DFT results

r2SCAN predicts that Ca2Cu3AuGe4 (P-4m2, tetragonal) has a permittivity at 633 nm (ε1) of -10 and a permittivity at 633 nm (ε2) of 8.7.
r2SCAN+U+rVV10 predicts that Tl2MnBr3Cl (Immm, orthorhombic) has an energy above hull of 30 meV/atom, a density of 5.75 g/cm³ and a formation energy with spin-orbit coupling of -1.093 eV/atom.